Calculated properties

carborundum (SiC) [P3m1] (+3% biaxial strain in the (10-10) plane, other dimensions held) was studied in hybrid DFT (HSE06), where its calculated smallest direct gap equals 3.833 eV. As measured, unstrained SiC (3C, F-43m) has a smallest direct gap of 6.0 eV (298 K).